Task: estimate the LAK on r2SCAN geometries result for a Zn atom (bonded to 5 O; 3.97 Å from the defect) at interstitial H (charge -1; as a hydroxyl; nearest metals Ga at 2.3 Å, Ga at 2.4 Å, Zn at 2.4 Å, In at 2.6 Å and Zn at 2.7 Å) in InGaZnO4 in the amorphous phase (remark: such values missed their lab check; a learned potential made the glass; it may ionize in a larger cell; metals trap two of the electrons, and in HSE06 such forms are almost never as stable as charge +1; includes a lasting rearrangement of the glass; the sign means little, as η is near 1).
Answer: ⁶⁷Zn NQCC (C_Q) -12.0 MHz

Task: estimate the LAK on r2SCAN geometries result for a Zn atom (bonded to 4 O at 1.98 to 2.01 Å) in a-In-Zn-O (cation ratio In:Zn = 1:3) (pristine, quenched model 4) (remark: such values missed their lab check; a learned potential made the glass).
Answer: ⁶⁷Zn NQCC (C_Q) 26.7 MHz